Calculated properties

PBEsol ΔSCF on HSE06 geometries run on SiO2/4H-SiC(1-100) interface, C atom (bonded to 1 C at 1.56 Å and 3 Si at 1.90 to 1.95 Å; bonded to the added C; 1.1 Å into the 4H-SiC from the interface) at interstitial C (charge -1; spin moment 1 μB; 0.9 Å into the 4H-SiC from the interface) in a stack (remark: atoms' shifts narrowly missed their lab check; one small model of the interface; includes a wider rearrangement of the stack; atoms move off their sites) finished: initial-state contribution to the C 1s core-level shift relative to the same atom without the defect = 0.32 eV, final-state contribution to the C 1s core-level shift relative to the same atom without the defect = -0.13 eV
r2SCAN-D4//ωB97X-D3(BJ) run on product complex of the gas-phase ligand exchange Ir(CH2CHCHCH2)Cp + Al(CH3)3 → Ir(CH2CHCHCH2)(CH3) + Al(CH3)2Cp, calculated as a singlet (remark: not checked against measurements) finished: enthalpy change from the free reactants at 298 K = 1.2 kJ mol⁻¹
PBEsol on r2SCAN geometries run on interstitial Ag in organosilicate glass (SiCOH) with a CH3/Si ratio of 2/3, charge state q = -1, electron chemical potential at midgap, average over the cells' most stable sites (remark: not checked against measurements; the glass is a bond-switching model) finished: solution energy with bulk silver as the reference state = 3.97 eV, solution energy relative to a free Ag atom = 0.88 eV
PBEsol on r2SCAN+rVV10 geometries run on a shorted capacitor of polar (Pca21) Hf0.5Zr0.5O2 (001) between Ti-ended TiN(111) electrodes, 8 cation planes thick, ordered alloy, rock-salt TiN strained to fit the film, single domain, polarization counted from cubic fluorite, with Ge in place of all the outermost cations at its top interface (remark: not checked against measurements; an interface reacted) finished: ΦBn(P↑) − ΦBn(P↓), averaged over both interfaces = -0.04 eV, net energy change on reversing the polarization from down to up = -0.88 J/m2
LAK on r2SCAN geometries run on glassy In2O3, In atom (bonded to 6 O at 2.12 to 2.41 Å), sample 6, generated by quenching, no defect introduced (remark: such values missed their lab check, which had only other elements; a learned potential made the glass) finished: nuclear quadrupole interaction constant C_Q(¹¹⁵In) = 134 MHz
RPBE//r2SCAN+rVV10 run on bare β-Si3N4(0001), etch step Br2(g) → Br (on 1 N and 1 Si) + Br (on 1 Si) (Br2 breaking its Br-Br bond), 1.50 nm² cell (remark: not checked against measurements; a lower path may exist; the surface is metastable, as it has a lower form) finished: energy barrier from the adsorbed reactants to the transition state = 0.72 eV, E(TS) − E(separated reactants) = -0.02 eV, activation energy of the reverse reaction = 0.67 eV
hybrid DFT (HSE06) run on m-ZrO2, manganese dopant on a zirconium site, charge +1, spin 2, about C1 symmetry, nucleus: O with 3 Zr at 2.05 to 2.19 Å, 4.1 Å from the atom with the most spin finished: a_iso(¹⁷O) = -1.60 MHz, anisotropic ¹⁷O hyperfine coupling constant b (A∥ = a + 2b) = -1.51 MHz, quadrupolar coupling constant χ of oxygen-17 = 1.00 MHz, electric field gradient asymmetry parameter = 0.84, integrated spin magnetization in the atom's Voronoi volume = 0.031 electrons, site-projected net spin of s character (PAW sphere) = 0.001 electrons
harmonic transition-state theory on r2SCAN+rVV10//rev-vdW-DF2 run on reaction SiN(CH3)2* + H* → HN(CH3)2* + Si* on Si-terminated ZrSi2(021) (axes c < a < b) (remark: the same calculation in rev-vdW-DF2 missed its lab check on barriers; the saddle is only one stage's, and another may be higher; DFT didn't follow the whole path) finished: log10 k_fwd (s⁻¹ per site, unit coverages) at 200 °C = -7.6, log10 k_fwd (s⁻¹ per site, unit coverages) at 300 °C = -4.2, log10 k_fwd (s⁻¹ per site, unit coverages) at 400 °C = -1.8, log10 of the reverse rate constant in s⁻¹ at 300 °C, per site at unit coverages = 2.7
B3LYP-D4/C-PCM with no outer waters run on [Cr(C3H2O4)2(H2O)2]⁻(aq), octahedral, quartet, ligand bound by 4 carboxyl O; ligand, in any protonation state: malonate finished: shortest distance from Cr to a coordinated carboxyl O atom = 1.936 Å, longest bonded Cr–O(carboxy) distance = 1.952 Å, Cr–O(water) bond distance = 2.079 Å
PBEsol on r2SCAN geometries run on an extra Al atom in amorphous La2Hf2O7, charge +3, mean over cells (remark: not checked against measurements; a learned potential made the glass; a lower path may be missing) finished: energy barrier to migrate 10 Å from the most stable site = 2.72 eV
optB88-vdW on rev-vdW-DF2 geometries run on bare Al(111), ordered monolayer of the carboxylic acid C7H6O2 (R-COOH → RCOO* + ½ H2, R = phenyl), 4.84 molecules per nm², 2 per cell (remark: not checked against measurements; a thicker slab binds a little more weakly) finished: energy of reaction per attached molecule starting from the unfunctionalised substrate and the gas (negative if downhill) = -2.42 eV
DFT (r2SCAN) run on Mo substituting for Si at the coincidence interface of tetragonal MoSi2(110) with Ta-terminated WC-type TaN(0001), one antisite atom per 0.71 nm², matched at 4:9 surface cells, rotated by 0.1°, TaN strained by 2.8% and 2.5% (remark: not checked against measurements; an idealized interface, with no sites tried inside the TaN; the host has moments that may be an artifact; the conductor would break within itself first) finished: free-surface segregation energy from a substitutional site in bulk MoSi2 (negative if bound) (antisite atom on the TaN fracture surface) = -1.82 eV
r2SCAN+rVV10 run on OH-terminated α-Al2O3(0001) with 15.3 bridging OH nm⁻², band of the Al-O stretch of OH bonded to two Al and Hf (one mode per cell) at the reacting site before the step O-HfCl3* + H2O → O-HfCl2(OH)* + HCl (earlier: HfCl4 binds at O-H and loses Cl as HCl), 1.4 nm² surface cell (remark: such values missed their lab check in r2SCAN+rVV10; less sure, as it couples to atoms that were held) finished: harm. freq. = 631 1/cm, harmonic wavenumber after deuteration (H → D) = 597 1/cm
r2SCAN+rVV10 run on clean InN(11-20), reaction N2H4(g) → NH2* + NH2* (dissociative adsorption; NH2 goes to the N atom and NH2 to the In atom) at two bonded surface atoms (bare In and bare N), 1.40 nm² cell (remark: not checked against measurements) finished: adsorption energy before reaction (negative if bound) = -2.06 eV, reaction energy with the separated reactants as the zero of energy, to the product = -1.69 eV
r2SCAN+rVV10 run on Zr(NEtMe)4 adsorbed on hydroxylated wurtzite ZnO(0001), with 5.6 bridging OH per nm², intact molecule, surface coverage 0.69 nm^-2 (remark: not checked against measurements; partly dissociated, with a bond stretched by over 18%; the slab has an unscreened polarization field; a bond of the surface opens) finished: adsorbate binding energy Eb (more negative = stronger binding) = -2.82 eV
G0W0@ωB97X-D3(BJ)//ωB97X-D3(BJ) run on gaseous GaCl3(thf), name: trichloro(tetrahydrofuran)gallium finished: ionization energy of occupied level 1, counted from the highest, degenerate levels grouped = 11.1 eV
DFT (r2SCAN) run on monolayer of In2SeTe2 adopting the α-In2Se3 structure, layer sequence Te–In–Se–In–Te from top to bottom, in a form with both metals fourfold, on its own relaxed lattice (remark: not checked against measurements) finished: relative energy with respect to the polar structure = 88.38 meV per 5-atom cell
G0W0@ωB97X-D3(BJ)//ωB97X-D3(BJ) run on gaseous SnH3(NEt2), name: (diethylamido)trihydridotin (remark: not checked against measurements) finished: ionization energy of occupied level 14, counted from the highest, degenerate levels grouped = 20.5 eV, ionization energy of occupied level 15, counted from the highest, degenerate levels grouped = 22.8 eV, ionization energy of occupied level 16, counted from the highest, degenerate levels grouped = 24.4 eV, ionization energy of occupied level 17, counted from the highest, degenerate levels grouped = 27.3 eV
hybrid DFT (HSE06) run on zircon-type ZrSiO4, defect pair of an yttrium dopant on a zirconium site and an oxygen vacancy, ground-state configuration in each charge state (remark: not checked against measurements) finished: (+1/-1) CTL above the VBM = 3.66 eV, dε(+1/-1)/dP, referenced to the VBM = -11 meV/GPa, pressure coefficient of the (+1/-1) transition level relative to the conduction band, as depth below the CBM = 39 meV/GPa
HISS run on O vacancy with added NH near the interface of monoclinic HfO2(001) on amorphous SiO2, within monoclinic HfO2, 0.7 Å away from interface no. 1 (remark: one site in one model; the passivant doesn't stay bonded at the defect; the defect moves or rebonds away from this site; the same calculation in HSE06 missed its lab check) finished: E(+4/+3) − Ev, m-HfO2 = 1.62 eV
DFT (r2SCAN) run on amorphous In-Ga-Zn oxide (In:Ga:Zn = 3:1:1), In atom (neighbours O at 2.05, 2.21 and 2.24 Å; H at 1.85 Å; nearest metal Ga at 3.03 Å; 1.69 Å from the defect) at an O vacancy with one H 2.2 Å away (charge 0; as H on metal; the missing O was bonded to 2 In and 1 Ga; the metals nearest to the vacant site are In at 1.7 Å, Ga at 1.9 Å, In at 2.9 Å, Zn at 3.2 Å and In at 3.4 Å) (remark: a learned potential made the glass; it may ionize in a larger cell; this form is never the stable one in HSE06) finished: spin-up minus spin-down s-electron count in the atomic PAW sphere = 0.035 electrons, atomic p spin population (PAW sphere) = 0.036 electrons, l = 2 spin population in the atom's PAW augmentation sphere = 0.014 electrons
B3LYP-D4/C-PCM with no outer waters run on Ag(SO4)(OH)²⁻ ion in water solution, linear, singlet, ligand bound by 1 sulfuryl O; ligand, in any protonation state: sulfate finished: Ag–O(sulfuryl) bond length = 2.120 Å, Ag–O(hydroxo) bond length = 2.079 Å
rev-vdW-DF2 run on the reaction SiH2N(C(CH3)(NCH3))(CH3)* → SiHN(C(CH3)(NCH3))(CH3)* + H* on Ni/Si-terminated NiSi(010) (axes b < a < c) (remark: not checked against measurements) finished: ΔrE for separately adsorbed species = -0.29 eV
RPBE on r2SCAN geometries run on RhSi in Pnma, orthorhombic, tantalum dopant on a rhodium site, element-rich limits at μi = μi(pure element) or where a vacancy formation energy reaches zero, other compounds neglected (remark: not checked against measurements; may not be converged with the cell's size) finished: dissolution energy of Ta from bulk Ta (Rh-rich) = 1.86 eV, dissolution energy of Ta from bulk Ta (Si-rich) = 0.28 eV
hybrid DFT (HSE06) run on interstitial O near the a-ZrO2/a-Al2O3 interface, 0.9 Å from interface 1 in a-Al2O3, coordinated by 2 Al and 1 Zr in the +2 charge state and by 3 Al in the -2 charge state (remark: one site in one model; a metastable level; the defect moves or rebonds away from this site; not converged with the cell's size; this method missed its lab check) finished: Et − Ev (+2/+1), a-ZrO2 = 1.46 eV, trap depth below the conduction band of amorphous ZrO2, +2/+1 transition = 3.60 eV, Et − Ev (+2/+1), a-Al2O3 = 1.48 eV, trap depth below the conduction band of amorphous Al2O3, +2/+1 transition = 3.95 eV, Et − Ev (+1/0), a-ZrO2 = 0.98 eV, trap depth below the conduction band of amorphous ZrO2, +1/0 transition = 4.08 eV
PBEsol ΔSCF on r2SCAN+rVV10 geometries run on pristine (010) facet of β-phase Ga2O3, surface O atom (bonded to 2 Ga, and to Si of the adsorbate; 0.1 Å above the adsorbate-free surface's top heavy atom; O-Ga 1.90 to 2.23 Å, O-adsorbate Si 1.63 Å) beside reacted SiH(NMe2)3 (split into C4H12N2Si (on Ga and O), H (on Ga) and C2H6N (on Ga)), surface coverage 0.73 nm⁻² (remark: its lab check passed, but had no case like this; the surface is metastable, as it has a lower form; other products may be lower) finished: BE(O 1s) relative to E_vac of the surface prior to adsorption (single-line experimental calibration) = 537.17 eV, O 1s BE shift from the substrate signal = 0.74 eV
r2SCAN on HSE06 geometries run on o-HfO2 in Pca2_1, orthorhombic, defect pair of a silicon dopant on a hafnium site and an oxygen vacancy, charge +1, spin 1/2, on the O site with 4 Hf at a mean 2.18 Å, about C1 symmetry, nucleus: Hf with 6 O at 2.02 to 2.26 Å, with the most spin (remark: the electron may be partly the host's own) finished: integrated spin magnetization in the atom's Voronoi volume = 0.297 electrons
optB88-vdW//rev-vdW-DF2 run on the reaction AlH2(N(CH3)2)* → AlH(N(CH3)2)* + H* on Al/Ru-terminated RuAl(110) (remark: the same calculation in rev-vdW-DF2 missed its lab check; the top lies below the separated reactants or products) finished: transition-state energy relative to the adsorbed reactant = 0.05 eV, ETS − E(gas-phase reactant) = -3.62 eV
RPBE//rev-vdW-DF2 run on elementary step Al(CH3)2Cl* → Al(CH3)2* + Cl* on NiAl(110) (Al/Ni termination, CH3 precoverage 7.5 nm⁻²), supercell area of 0.94 nm² (remark: the layer rearranges into a higher form than its reference, and a lower one may exist; an adsorbed state may be short-lived; the layer has a lower arrangement that the search missed; the barrier may be far too high, as the path may not begin at the reactant's lowest pose) finished: reverse activation barrier from the separately adsorbed products = 0.94 eV
ωB97M-V//ωB97X-D3(BJ) run on unimolecular dissociation pathway WCl5(NiPr2)⁻ → NiPr2⁻ + WCl5 in vacuum (remark: not checked against measurements; far from the other functionals) finished: dissociation energy at 0 K = 4.88 eV
r2SCAN+rVV10 run on a 2-atom Bi cluster on bare CoSi2(111), ending in a Si-Co-Si trilayer, lowest flat-lying form finished: shortest Bi-Bi distance in the cluster = 3.17 Å, min. distance to a surface cobalt atom = 2.69 Å, Q_Bader of the cluster = 0.40 e, Σm_Hirshfeld over the cluster atoms (spin only) = 0.0 μ_B, adhesion energy relative to the free cluster frozen in its supported geometry (positive = bound) = 5.29 eV
DD-RSH-CAM run on Al7BN8 in Cm, monoclinic, iron dopant on a boron site, alloy with ordered site occupancies (remark: this method missed its lab check on levels) finished: ZPL position for hole capture by a center of charge -1 = 3.59 eV, Franck–Condon shift for hole capture at charge -1 = 0.88 eV, average phonon energy ⟨ħω⟩ for hole trapping at a defect of charge -1 = 83 meV, Huang–Rhys factor (lower bound) for hole capture in the -1 charge state = 10.5, classical hole capture barrier from the configuration coordinate diagram (initial charge -1) = 2.10 eV, luminescence peak if a centre of charge -1 captures a hole radiatively = 2.71 eV